1. LiAg4H5 (space group I4/m): PBEsol calculated energy gap 0.0 eV
2. trigonal Al3As2Sb (space group P3m1, trigonal): LDA calculated energy gap 0.3 eV